Calculated properties

- Nb3B2 [No. 127]: DFT (r2SCAN) net magnetic moment μ 0.00 μB per atom
- In(TeO3)F [P21/c]: DFT (r2SCAN) net magnetic moment μ 0.00 μB per atom
- LiInP [P-3m1]: hybrid DFT (HSE06) net magnetic moment μ 0.00 μB per atom
- MgZn4S5 [No. 82]: r2SCAN+rVV10 net magnetic moment μ 0.00 μB per atom
- Sr4CdSi7 [No. 42]: DFT (r2SCAN) net magnetic moment μ 0.00 μB per atom
- Mg8CuAg7Sb8 [F-43m]: r2SCAN+rVV10 net magnetic moment μ 0.00 μB per atom
- CaMgCoH6 [No. 129]: DFT (r2SCAN) net magnetic moment μ 0.00 μB per atom
- CdTeO3 [Pbca]: DFT (r2SCAN) net magnetic moment μ 0.00 μB per atom